First-principles data

DFT-PBEsol gives BaSrCoNiO6 (F-43m) a mean density of states in a window of roughly ±0.2 eV centred on E_F of 0.726 states/eV per atom, a spin polarization near the Fermi level of -72.12 %, a modulus of rigidity (Hill average) of 65.96 GPa, a Young's modulus (Voigt–Reuss–Hill average) of 174.3 GPa, a stiffness matrix element C11 of 208.0 GPa and a stiffness matrix element C12 of 139.3 GPa.

DFT-HSE06 gives ScPtZn2 (Fm-3m) a mean density of states in a window of roughly ±0.2 eV centred on E_F of 0.281 states/eV per atom and an average Fermi velocity of 8.115 10⁵ m/s.

HSE03 gives CuPdNi2Ge2 (P4mm) a mean density of states in a window of roughly ±0.2 eV centred on E_F of 0.397 states/eV per atom.

DFT-HSE06 predicts that TaW3Mo2 (Cmm2) has a mean density of states in a window of roughly ±0.2 eV centred on E_F of 0.340 states/eV per atom.

r²SCAN+rVV10 gives HfTi3C2As2 (P3m1) a mean density of states in a window of roughly ±0.2 eV centred on E_F of 0.631 states/eV per atom.

AM05 gives VNiIrPt (Pmmm) a mean density of states in a window of roughly ±0.2 eV centred on E_F of 1.107 states/eV per atom, an average Fermi velocity of 2.285 10⁵ m/s, a spin polarization near the Fermi level of 26.75 % and a largest on-site spin moment of 0.335 μB.

DFT-r2SCAN predicts that LuYInGa (P4mm) (remark: doubtful) has a mean density of states in a window of roughly ±0.2 eV centred on E_F of 0.532 states/eV per atom and an average Fermi velocity of 4.810 10⁵ m/s.

HSE03 predicts that α-tin (Fd-3m) (+0.8% uniaxial strain parallel to [001]) has a mean density of states in a window of roughly ±0.2 eV centred on E_F of 0.016 states/eV per atom.

DFT-PBEsol predicts that CaAg4P2 (R-3m) has a mean density of states in a window of roughly ±0.2 eV centred on E_F of 0.118 states/eV per atom, a modulus of rigidity (Hill average) of 24.53 GPa, a Young's modulus (Voigt–Reuss–Hill average) of 66.88 GPa, a stiffness matrix element C11 of 144.8 GPa, a stiffness matrix element C12 of 86.29 GPa and a stiffness matrix element C13 of 49.26 GPa.

DFT-PBEsol predicts that CaCuPN (P4/nmm) has a mean density of states in a window of roughly ±0.2 eV centred on E_F of 0.184 states/eV per atom, a modulus of rigidity (Hill average) of 62.94 GPa, a Young's modulus (Voigt–Reuss–Hill average) of 158.7 GPa, a stiffness matrix element C11 of 181.0 GPa, a stiffness matrix element C12 of 60.73 GPa and a stiffness matrix element C13 of 67.11 GPa.

DFT (LDA) gives Y2SiTe (I41/amd) (on the lattice of Y2SiSe) a mean density of states in a window of roughly ±0.2 eV centred on E_F of 0.217 states/eV per atom.

r²SCAN+rVV10 predicts that TiMnTe4 (P-3m1) (at 1.5 GPa) has a mean density of states in a window of roughly ±0.2 eV centred on E_F of 0.498 states/eV per atom, a spin polarization near the Fermi level of 49.40 % and a largest on-site spin moment of 3.563 μB.

DFT (LDA) gives Heusler TiCu2Al ((001) in-plane biaxial strain of +0.8%) a mean density of states in a window of roughly ±0.2 eV centred on E_F of 0.408 states/eV per atom, an average Fermi velocity of 5.093 10⁵ m/s, an elastic strain energy of 0.608 meV/atom and an average in-plane stress (tensile positive) of 1.091 GPa.

rev-vdW-DF2 gives Ti2RuZn (P4/mmm) a mean density of states in a window of roughly ±0.2 eV centred on E_F of 0.459 states/eV per atom, an average Fermi velocity of 3.210 10⁵ m/s, a modulus of rigidity (Hill average) of 75.95 GPa, a Young's modulus (Voigt–Reuss–Hill average) of 196.9 GPa, a stiffness matrix element C11 of 288.7 GPa and a stiffness matrix element C12 of 104.7 GPa.

DFT (LDA) predicts that ZnSi (R-3m) has a mean density of states in a window of roughly ±0.2 eV centred on E_F of 0.368 states/eV per atom.

DFT-HSE06 predicts that AgTaNb2W4 (C2/m) has a mean density of states in a window of roughly ±0.2 eV centred on E_F of 0.683 states/eV per atom.